According to rev-vdW-DF2, gaseous Fe(C5H7O3)3 (C5H7O3 has SMILES COC(=O)C=C(C)[O-]) (from the P1̄ crystal, 2 f.u. per primitive cell, hypothetical, assumed isostructural with the Al analogue) has a permanent dipole moment of 2.51 D, a lowest harmonic wavenumber of 23 cm-1 and an average Fe–O bond length of 2.025 Å.

At the rev-vdW-DF2 level, gaseous SbBr3 (from the crystal with space group Pnma, 4 formula units per primitive cell) shows a permanent dipole moment of 2.16 D, a lowest harmonic wavenumber of 70 cm-1 and an average Sb–Br bond length of 2.528 Å.

At the ωB97X-D3(BJ) level, gaseous RuHCl2I(CO)2 shows a total dipole moment of 0.87 D.

At the ωB97X-D3(BJ) level, gaseous Nb(OOH)I4 shows a total dipole moment of 2.04 D.

At the ωB97X-D3(BJ) level, gaseous Zr(N(CH3)2)3I shows a total dipole moment of 3.95 D.

At the ωB97X-D3(BJ) level, gaseous MoH2(SiHCl2)Cp(CO)2 shows a total dipole moment of 4.77 D.

At the rev-vdW-DF2 level, gaseous AlBi(tBu)3(Et)3 (from the crystal with space group P21/c, 4 formula units per primitive cell) shows a permanent dipole moment of 3.52 D, an average Al–C bond length of 2.037 Å, an average Bi–C bond length of 2.285 Å and an average Al–Bi bond length of 2.984 Å.

At the rev-vdW-DF2 level, gaseous ZrC16H40N4Si2, the monomer of Zr2(C8H20N2Si)4 (C8H20N2Si has SMILES CC(C)[N-][Si](C)(C)[N-]C(C)C) (from the crystal structure (P21/c, Z = 4, primitive cell)) shows a permanent dipole moment of 0.39 D.

At the ωB97X-D3(BJ) level, gaseous Al(CH3CH(CH3)O)(GeH2CH3)(CH3) shows a total dipole moment of 0.69 D.

At the ωB97M-V without VV10//ωB97X-D3(BJ) level, gaseous Zr(OMe)4(NHMe2) (name: (dimethylamine)tetramethoxozirconium) shows a permanent dipole moment of 1.30 D.

At the ωB97X-D3(BJ) level, gaseous Ti(NH2NH)(CH3)2Cp shows a total dipole moment of 3.01 D.

According to ωB97X-D3(BJ), gaseous In(SiCl3)F2 has a total dipole moment of 3.48 D.

At the ωB97X-D3(BJ) level, gaseous Pt(CH2CHCH2)I shows a total dipole moment of 5.32 D.